Calculated properties

At the RPBE//rev-vdW-DF2 level, the elementary step C6H6* + O* → cyclo-CCHCHCHCHCH* + OH* over Mo(110) shows an activation energy Ea (reference: reactants adsorbed separately) of 1.58 eV.
According to RPBE//rev-vdW-DF2, the Langmuir–Hinshelwood step cyclo[CCCH2CHCCHCHCH2](a) + O(a) → cyclo[CCCH2CHCCCHCH2](a) + OH(a) over Rh(211) has an activation energy Ea (reference: reactants adsorbed separately) of 1.28 eV.
At the optB88-vdW//rev-vdW-DF2 level, the reaction CH3C(C)C(C)CH2* + O* → CH2C(C)C(C)CH2* + OH* on Ru(10-15) (remark: the same calculation in rev-vdW-DF2 missed its lab check) shows an activation energy Ea (reference: reactants adsorbed separately) of 1.56 eV.
At the RPBE//rev-vdW-DF2 level, the surface reaction AlH(CH3)2Br(ads) + TaBr4(ads) → Ta(CH3)Br4(ads) + AlH(CH3)Br(ads) on Al-terminated Al3Ta(110) (remark: a lower path, on which other bonds change too, may exist; only an estimate, as no saddle converged) shows an activation energy Ea (reference: reactants adsorbed separately) of 2.71 eV.
According to r2SCAN+rVV10//rev-vdW-DF2, the reaction Ir(MeCp)(chd)* + O* → Ir(chd)* + cyclo[C(CH3)(O)CHCHCHCH]* on Ir(211) (chd: 1,3-cyclohexadiene) (remark: the same calculation in rev-vdW-DF2 missed its lab check; the saddle is only one stage's, and another may be higher; a much lower path may exist; DFT didn't follow the whole path) has an activation energy Ea (reference: reactants adsorbed separately) of 4.20 eV.